Task: estimate the HSE06 (partly with r²SCAN force constants) + T-matrix and Boltzmann transport result for the Sr_{Ga} defect in beta-gallium(III) oxide (q = -1 defects on Ga(oct) sites at 1E20/cm³, excl. free-carrier scattering) (remark: the same calculation in r2SCAN missed its lab check on dopants that give free carriers).
Answer: mean inverse phonon lifetime at 1.5 THz from the defect mass difference alone 0.030 ns⁻¹, mean inverse phonon lifetime at 2 THz from the defect mass difference alone 0.12 ns⁻¹, mean inverse phonon lifetime at 3 THz from the defect mass difference alone 0.85 ns⁻¹, mean inverse phonon lifetime at 4 THz from the defect mass difference alone 6.1 ns⁻¹ and mean inverse phonon lifetime at 6 THz from the defect mass difference alone 4.3 ns⁻¹

Q: What does PBEsol (partly with r²SCAN force constants) + T-matrix and Boltzmann transport give for B on Ga's site in ZnInGaO4 (space group R3m) (ordered model, neutral, 1e20 defects/cm³) (remark: the same calculation in r2SCAN missed its lab check; the real, disordered material conducts heat much less well)?
A: The mean inverse phonon lifetime at 1.5 THz from the defect mass difference alone is 0.37 ns⁻¹.

Task: estimate the HSE06 (partly with r²SCAN force constants) + T-matrix and Boltzmann transport result for Pt on Zn's site in wurtzite ZnO (space group P63mc) (neutral, 2 unpaired electrons, Pt relaxed off the site, 1e20 defects/cm³) (remark: the same calculation in r2SCAN missed its lab check; leaves out scattering by the defect's spin or reorientation).
Answer: mean inverse phonon lifetime at 1.5 THz from the defect mass difference alone 7.8 ns⁻¹, mean inverse phonon lifetime at 2 THz from the defect mass difference alone 65 ns⁻¹, mean inverse phonon lifetime at 3 THz from the defect mass difference alone 34 ns⁻¹ and mean inverse phonon lifetime at 4 THz from the defect mass difference alone 29 ns⁻¹